DFT results

crystal, symmetry, method, Se-site Vzz [×10²¹ V/m²], Se-site field-gradient asymmetry parameter
Tb3Se4, I-43d, r2SCAN, 3.30, 0.00